Compound	System	Functional	Remark	dE_m/dε for in-plane biaxial strain, (001) plane (ε > 0 in tension) [meV/%]	(∂Em/∂ε)_min over orientations, uniaxial stress along [100], tension positive [meV/%]	Largest (most positive) strain coefficient of the migration energy among orientations, under uniaxial tension along [100] [meV/%]
quartz-type GeO2	Mo_i migration, path: the lowest for long-range travel along one line, charge +2	hybrid DFT (HSE06)	a rival form or path lies close; the supercell may bias an open shell's anisotropy; not checked against measurements	29	8	17